Task: estimate the DFT (r2SCAN) result for Zr2NiSi (zirconium nickel silicide) (space group P2_1/m).
Answer: K_0 143 GPa

Q: What does r2SCAN+rVV10 give for Ga2Te2S (space group Cc)?
A: The K_0 is 30 GPa.

Task: estimate the DFT (PBEsol) result for Heusler Cu2ZrAl (space group Fm-3m).
Answer: K_0 143 GPa

Q: What does DFT (r2SCAN) give for Sc2S (space group Pnma)?
A: The K_0 is 87 GPa.

Q: What does DFT (r2SCAN) give for the Pr-Zn compound PrZn5 (space group P6/mmm)?
A: The K_0 is 86 GPa.

Q: What does DFT (r2SCAN) give for BaIn2Sb4 (barium indium antimonide) (space group Pnma)?
A: The K_0 is 33 GPa.

Task: estimate the r2SCAN+rVV10 result for SrSbO2Cl (space group Cmcm).
Answer: K_0 59 GPa

Q: What does DFT (r2SCAN) give for Sc4ZnIn3 (space group Im-3m)?
A: The K_0 is 75 GPa.

Task: estimate the DFT (r2SCAN) result for the Ca-Er-Pd compound Ca3ErPd4 (space group P4/mmm).
Answer: K_0 66 GPa

Q: What does DFT (r2SCAN) give for Ca3Zn2Ge3 (calcium zinc germanide) (space group Cmcm)?
A: The K_0 is 54 GPa.

Q: What does DFT (r2SCAN) give for Cs2Ba(TeO3)2 (space group R-3m)?
A: The K_0 is 30 GPa.

Task: estimate the DFT (r2SCAN) result for SrCuP (strontium copper phosphide) (space group P6_3/mmc).
Answer: K_0 72 GPa